derived from a search for surface states (r2SCAN+rVV10) run on CaPbS2 (Cmmm) (remark: may differ on a face or cut of like energy) finished: surface-to-bulk band gap ratio (semilocal DFT) = 98 %